Simulation summary

Formula, Space group, Theory, Result
Hf3Ni12Sn, P4/mmm, DFT-r2SCAN, dNN(Hf–Ni) 2.60 Å; Ni–Ni nearest-neighbor distance 2.60 Å; dNN(Ni–Sn) 2.61 Å
Ag2MgF4, Cmmm, DFT-r2SCAN, dNN(Mg–F) 1.95 Å; dNN(Ag–F) 2.35 Å
Co3ZnAl2, P4/mmm, DFT-r2SCAN, dNN(Co–Al) 2.43 Å; dNN(Co–Zn) 2.47 Å
SrCeAs2, P6_3/mmc, r2SCAN+rVV10, dNN(Ce–As) 2.93 Å; dNN(Sr–As) 3.18 Å
Cs3CePu2S6, C2/m, r2SCAN+rVV10, dNN(Pu–S) 2.83 Å; dNN(Ce–S) 2.87 Å; dNN(Cs–S) 3.48 Å
Ca2Cu4InSn3, P-4m2, DFT-r2SCAN, dNN(Cu–Sn) 2.53 Å; dNN(Cu–In) 2.66 Å; dNN(Ca–Sn) 3.32 Å
PdPt4Sb2, P4/mmm, DFT-r2SCAN, dNN(Pt–Sb) 2.70 Å; dNN(Pd–Sb) 2.80 Å
Pd5Te, C2/m, DFT-r2SCAN, dNN(Pd–Te) 2.59 Å
BaAt2·2H2O, C2/c, DFT-r2SCAN, dNN(O–H) 0.98 Å; dNN(H–At) 2.74 Å; dNN(Ba–O) 2.87 Å
CaCoC2, Cc, DFT-r2SCAN, C–C nearest-neighbor distance 1.35 Å; dNN(Co–C) 1.89 Å; dNN(Ca–C) 2.63 Å
La2MnGa10, I4/mmm, DFT-r2SCAN, Ga–Ga nearest-neighbor distance 2.45 Å; dNN(Mn–Ga) 2.58 Å; dNN(La–Ga) 3.24 Å
MgAuZn4, Cmcm, DFT-r2SCAN, Zn–Zn nearest-neighbor distance 2.59 Å; dNN(Au–Zn) 2.62 Å; dNN(Mg–Zn) 2.71 Å
Tl2Zn2Si8O19, C2, DFT-r2SCAN, dNN(Si–O) 1.59 Å; dNN(Zn–O) 1.90 Å; dNN(Tl–O) 2.88 Å
HoRuB4, Pbam, DFT-r2SCAN, B–B nearest-neighbor distance 1.71 Å; dNN(Ru–B) 2.24 Å; dNN(Ho–B) 2.63 Å
BiB2O4(OH), P3_1, DFT-r2SCAN, dNN(H–O) 0.97 Å; dNN(B–O) 1.46 Å; dNN(Bi–O) 2.20 Å
CaEuFeNbO6, F-43m, r2SCAN+U, dNN(Nb–O) 1.97 Å; dNN(Fe–O) 1.98 Å; dNN(Ca–O) 2.79 Å; dNN(Eu–O) 2.79 Å